{"formula": "SrFeCoSi2", "sg": "No. 119", "xc": "HSE06", "average volume per atom [Å³ per atom]": 16.7}
{"formula": "NiSn", "sg": "No. 63", "xc": "HSE06", "calculated band gap [eV]": 0.00}
{"formula": "RbKNa2SeS", "sg": "No. 44", "xc": "r²SCAN", "mean high-frequency relative permittivity": 3.410, "static refractive index n(0) averaged over directions": 1.847}
{"formula": "SrNiSn3", "sg": "No. 107", "lab value": "band gap 0 eV (a metal, no gap)", "xc": "HISS+SOC", "calculated band gap [eV]": 0.00}
{"formula": "TiWS2Te2", "sg": "P3m1", "xc": "HSE06+D3(BJ)", "ΔHf [eV atom⁻¹]": -0.78}
{"formula": "SrMgOTe", "sg": "No. 186", "xc": "SevenNet-l3i5 (machine-learned potential)", "elastic constant C44 [GPa]": 21.57, "Voigt-Reuss-Hill Poisson ratio ν_VRH": 0.281, "polycrystalline P-wave velocity [km/s]": 4.039, "shear sound speed (polycrystalline) [km/s]": 2.230, "Debye characteristic temperature from elastic data [K]": 251.7}
{"formula": "Ir3Rh", "sg": "Pm-3m", "xc": "N12", "average volume per atom [Å³ per atom]": 14.0}
{"formula": "Co3Ge", "sg": "No. 221", "xc": "LDA", "magnetic moment [μB/atom]": 0.76}
{"formula": "HgP2", "sg": "P63/mmc", "xc": "LDA", "remark": "doubtful: it relaxed to a cell whose proportions differ from the given one's by over 8%", "ΔHf [eV atom⁻¹]": 0.04}
{"formula": "Ni3AuSn2", "sg": "No. 191", "xc": "SevenNet-l3i5 (machine-learned potential)", "ΔHf [eV atom⁻¹]": -0.13}
{"formula": "Mg2HfS3O", "sg": "No. 8", "xc": "MACE-MPA-0 (machine-learned potential)", "remark": "without LO-TO splitting", "ω_max(Γ) [1/cm]": 498}
{"formula": "zhangpeishanite (BaFCl)", "case": "+2.4% shear strain between [001] and [110]", "xc": "r²SCAN", "static εr": 8.3}
{"formula": "LaPdCo4", "sg": "Cmmm", "xc": "r²SCAN", "lowest zone-center optical phonon frequency (negative if imaginary) [1/cm]": -58.32}
{"formula": "In4Al2NSb5", "sg": "No. 6", "xc": "PBEsol", "average volume per atom [Å³ per atom]": 28.8}
{"formula": "LiVOsSi", "sg": "F-43m", "xc": "SCAN", "average volume per atom [Å³ per atom]": 12.3}
{"formula": "CsK2I3", "sg": "No. 164", "xc": "optB88-vdW", "direction-averaged hole mass mh (harmonic mean) [m₀]": 1.070}
{"formula": "gallium(II) sulfide", "sg": "No. 166", "case": "+1.12% shear strain between [1-100] and [0001]", "xc": "rev-vdW-DF2", "E_strained − E_unstrained [meV atom⁻¹]": 0.082, "shear component of the stress tensor [GPa]": 0.106}
{"formula": "Sn2Ge3Se2TeS2", "sg": "No. 8", "xc": "PBEsol", "remark": "doubtful: the cell and its end members may not have kept one structure", "enthalpy of mixing ΔH_mix from the Cm end members Sn2Ge3Se2Te3 and Sn2Ge3Se2S3 [meV atom⁻¹]": 4.917}
{"formula": "AgNaSn2F6", "sg": "R3", "xc": "SevenNet-0 (machine-learned potential)", "lowest zone-center optical phonon frequency (negative if imaginary) [1/cm]": 57.72}
{"formula": "CdGaSbTe", "sg": "No. 160", "case": "+1.5% biaxial strain in the (0001) plane", "xc": "HSE06", "calculated band gap [eV]": 0.44}
{"formula": "KTaO2", "sg": "No. 194", "xc": "RPA@r2SCAN", "ΔHf [eV atom⁻¹]": -2.27}
{"formula": "Ti3InZn2", "sg": "No. 123", "xc": "r²SCAN", "resistivity ρ at 300 K [μΩ·cm]": 35.2}
{"formula": "Zr2Nb2CN", "sg": "No. 10", "xc": "PBEsol+DMFT", "largest paramagnetic-state d-shell local moment at long times [Bohr magnetons]": 0.068, "largest instantaneous d-shell moment m_inst [Bohr magnetons]": 1.691, "mass enhancement m*/m": 1.054}
{"formula": "Mg3Cd3Se2Te4", "sg": "No. 156", "case": "-1% biaxial strain in the (0001) plane", "xc": "GW (G0W0@r2SCAN)", "calculated band gap [eV]": 2.00}
{"formula": "Li8SF6", "sg": "No. 148", "xc": "HSE06", "calculated direct gap Eg,dir [eV]": 6.298}
{"formula": "NaTe", "sg": "No. 160", "xc": "r²SCAN", "average volume per atom [Å³ per atom]": 32.3}
{"formula": "CaBiSbF8", "sg": "No. 8", "xc": "PET-MAD-S 1.6+D3(BJ) (machine-learned potential)", "ΔHf [eV atom⁻¹]": -3.00}
{"formula": "Rb2Pt", "sg": "Fm-3m", "xc": "HSE06", "calculated band gap [eV]": 2.35}
{"formula": "ZnPb2HgS4", "sg": "No. 111", "xc": "HSE06", "calculated band gap [eV]": 1.30}
{"formula": "LiScRhP", "sg": "No. 216", "xc": "r²SCAN", "ΔHf [eV atom⁻¹]": -0.94}
{"formula": "Cd6Se3Te2S", "sg": "No. 157", "xc": "LDA", "shear sound speed (polycrystalline) [km/s]": 1.662, "Debye characteristic temperature from elastic data [K]": 181.8}
{"formula": "CsZn4P2As", "sg": "P4/mmm", "xc": "MACE-MPA-0+D3(BJ) (machine-learned potential)", "polycrystalline shear modulus in the Voigt-Reuss-Hill approximation [GPa]": 19.74, "E_Hill [GPa]": 50.59, "elastic constant C11 [GPa]": 83.48, "elastic constant C12 [GPa]": 21.27, "elastic constant C13 [GPa]": 23.92, "elastic constant C33 [GPa]": 50.44}